Computed values

Calculations on an In atom (with a share of the trapped electrons; neighbours O at 2.21, 2.25, 2.30, 2.31 and 2.32 Å; nearest metal Ga at 2.75 Å; 1.69 Å from the defect) at an O vacancy with one H 2.3 Å away (charge -1; as H on metal; the missing O was bonded to 1 In, 2 Ga and 1 Zn; the metals nearest to the vacant site are Ga at 1.6 Å, In at 1.7 Å, Ga at 2.5 Å, Zn at 2.6 Å and In at 3.7 Å) in amorphous indium gallium zinc oxide with an atomic ratio of In:Ga:Zn = 1:2:1 with LAK ΔSCF on r²SCAN geometries (remark: not checked against measurements; a learned potential made the glass; metals trap two of the electrons, and in HSE06 such forms are almost never as stable as charge +1; without the cell's charged background, about 0.2 eV higher per unit of positive charge) yield a core-level In 3d binding-energy shift (relative to its element's mean in the defect-free film) of -0.41 eV.

Calculations on a 6-atom Nb cluster on bare θ-TaN(0001), ending in Ta (lowest flat-lying form) with DFT (PBEsol) yield a shortest Nb-Nb distance within the cluster of 2.38 Å, a shortest distance to a surface Ta atom of 2.57 Å, a net Bader charge on the cluster of -0.33 e, a net Hirshfeld spin moment on the cluster of 0.0 μB and an adhesion energy against the free cluster frozen in this shape (positive if bound) of 21.55 eV.

With HSE06 on r²SCAN geometries, we obtain for the As primary knock-on atom (PKA) in aluminum arsenide (AlAs) [F-43m, #216] (PKA bonded to 4 Al, 144-atom supercell, T = 0 K, recoil about 3° off [-1-1-1] and 3° from the direction to a bonded neighbor, impact parameter 0.1 Å with the Al atom 2.5 Å ahead, single trajectory at a PKA energy of 11.9 eV) (remark: not checked against measurements) an energy stored in the relaxed damage of 5.48 eV.

With r²SCAN + T-matrix and Boltzmann transport, we obtain for a Fe-for-B substitution (FeB) in boron nitride (BN) [F-43m, #216] (q = -2, S = 3/2, without phonon–carrier scattering, n_def = 1×10²⁰ cm⁻³) (remark: this method missed its lab check on dopants that give free carriers; the defect's scattering is probably a little low; leaves out scattering by the defect's spin or reorientation) a reduction of the lattice thermal conductivity at 300 K of 60 % and an added thermal resistivity at 300 K of 1.9 m K/kW.